According to ωB97X-D3(BJ), gaseous YCl2(NCO)⁺ (doublet, cation of: dichloro(isocyanato)yttrium) has a highest Hirshfeld spin population on one Cl atom of 0.31 and a Hirshfeld spin population on the isocyanato ligand of 0.69. At the ωB97X-D3(BJ) level, gaseous GeCl3(dmp)⁻ (doublet, anion of: trichloro(3-dimethylaminopropyl)germane) shows a highest Hirshfeld spin population on one Cl atom of 0.17 and a Hirshfeld spin population on the 3-dimethylaminopropyl ligand of 0.11. At the ωB97X-D3(BJ) level, gaseous TaCl5(NMe3)⁻ (doublet, anion of: pentachloro(trimethylamine)tantalum) shows a highest Hirshfeld spin population on one Cl atom of 0.07 and a Hirshfeld spin population on the trimethylamine ligand of 0.03. At the ωB97X-D3(BJ) level, gaseous BCl3(OMe2)⁺ (doublet, cation of: trichloro(dimethyl ether)boron) shows a highest Hirshfeld spin population on one Cl atom of 0.49 and a Hirshfeld spin population on the dimethyl ether ligand of 0.01.